DFT results

PBEsol+D3 predicts that Na2InBO4 [I-4] (remark: doubtful) has a hole effective mass (harmonic mean over directions) of 3.211 m_e.
DFT (r2SCAN) gives Cs2CaPb2Te4 [C2/m] a hole effective mass (harmonic mean over directions) of 1.111 m_e.
DFT-LDA predicts that Pb4Cd2O4BrCl3 [P1] (+0.75% biaxial strain in the (010) plane) has a hole effective mass (harmonic mean over directions) of 1.296 m_e.
BEEF-vdW predicts that Al7PAs4Sb2 [R3m] has a hole effective mass (harmonic mean over directions) of 0.285 m_e, a Voigt–Reuss–Hill shear modulus of 36.72 GPa, an E_VRH of 91.89 GPa, an elastic stiffness coefficient c11 of 116.3 GPa and an elastic stiffness coefficient c12 of 35.97 GPa.
DFT (PBEsol) predicts that Cd3MgS4 [R-3m] (remark: doubtful) has a hole effective mass (harmonic mean over directions) of 0.617 m_e.
DFT (PBEsol) predicts that K2SBr3Cl3 [Fmm2] (remark: doubtful) has a hole effective mass (harmonic mean over directions) of 0.966 m_e.
SOGGA predicts that BaCaBiF [P4/nmm] (remark: doubtful) has a hole effective mass (harmonic mean over directions) of 0.637 m_e.
vdW-DF-C09 gives RbNbCl6 [C2/m] a hole effective mass (harmonic mean over directions) of 1.507 m_e.
DFT (PBEsol) predicts that SnSi5Ge6 [C222] has a hole effective mass (harmonic mean over directions) of 0.128 m_e.
SCAN gives C6H14N8NiO2 [P21/c] (at 2 GPa) (remark: doubtful) a hole effective mass (harmonic mean over directions) of 3.799 m_e.
AK13 gives SnGeS2Se2 [Cm] (remark: doubtful) a hole effective mass (harmonic mean over directions) of 0.890 m_e.
rVV10 predicts that fcc Kr [Fm-3m] (remark: doubtful) has a hole effective mass (harmonic mean over directions) of 1.615 m_e.
rVV10 gives C18H10I2N2 [P21/c] a hole effective mass (harmonic mean over directions) of 2.239 m_e, a Voigt–Reuss–Hill shear modulus of 5.14 GPa, an E_VRH of 13.89 GPa and a ν (Hill average) of 0.350.
HSE06+D3(BJ) gives CI3F [Pnma] (at 1.5 GPa) (remark: doubtful) a hole effective mass (harmonic mean over directions) of 0.954 m_e.
DFT (r2SCAN) gives Ba3PbO5 [P-43m] (remark: doubtful) a hole effective mass (harmonic mean over directions) of 1.216 m_e.
DFT (r2SCAN) predicts that InAl3As2P2 [P3m1] (-1% uniaxial strain along [11-20]) has a hole effective mass (harmonic mean over directions) of 0.356 m_e, a strain energy of 0.846 meV per atom and a σ (uniaxial, tension positive) of -1.177 GPa.
rVV10 gives C28F14S2 [P-1] (remark: doubtful) a hole effective mass (harmonic mean over directions) of 8.876 m_e.
DFT (r2SCAN) gives Mg2HgSe2Te [Cm] (remark: doubtful) a hole effective mass (harmonic mean over directions) of 0.377 m_e.
rVV10 predicts that C14H20MnN2S10 [P-1] (remark: doubtful) has a hole effective mass (harmonic mean over directions) of 3.002 m_e.
hybrid DFT (HSE06) gives KZnSbBr2Cl4 [C2] (remark: doubtful) a hole effective mass (harmonic mean over directions) of 3.371 m_e.
DFT (PBEsol) gives In2Ga2GeO8 [C2/m] (-3% biaxial strain in the (001) plane, other dimensions held) (remark: doubtful) a hole effective mass (harmonic mean over directions) of 3.408 m_e.
PBEsol+D3 predicts that vacancy-ordered double perovskite Rb2SeBr6 [Fm-3m] (remark: doubtful) has a hole effective mass (harmonic mean over directions) of 1.198 m_e.
DFT (r2SCAN) predicts that Cs2Na2HgSb2 [R-3m] (remark: doubtful) has a hole effective mass (harmonic mean over directions) of 0.895 m_e.
TASK predicts that chloroform [P63] (at 3 GPa) (remark: doubtful) has a hole effective mass (harmonic mean over directions) of 3.293 m_e.